a-InGaZnO₄ (cooling rate 3 K/ps), O atom (neighbours Zn at 1.97 Å (which has 4 O), In at 2.07 Å (5 O), In at 2.09 Å (5 O); 2.4 Å from the defect) at an O vacancy (charge +1; the missing O was bonded to 2 In, 1 Ga and 1 Zn; nearest metals Ga at 1.5 Å, Zn at 2.0 Å, In at 2.1 Å, In at 2.6 Å and Zn at 3.3 Å) by r2SCAN (remark: a learned potential made the glass; this form is never the stable one in HSE06) => s-like net spin within the atom's PAW radius 0.004 electrons, spin-up minus spin-down p occupancy of the atom's PAW sphere 0.032 electrons